DFT results

## LaHfPd2 (P4/mmm)
DFT-PBEsol results
calculated electronic band gap: 0.00 eV

## Cd₂HfO₄ (C2/m)
DFT-HSE06 results
calculated electronic band gap: 3.27 eV